Simulation summary

Task: estimate the r2SCAN on HSE06 geometries result for a V(O)-Al(Ti) pair in rutile TiO₂ (charge 0, spin 1/2, about C1 symmetry, nucleus: Ti with 6 O at 1.86 to 2.04 Å, 2.8 Å from the atom with the most spin) (remark: not checked against measurements).
Answer: quadrupole coupling eQVzz/h of ⁴⁷Ti 27.3 MHz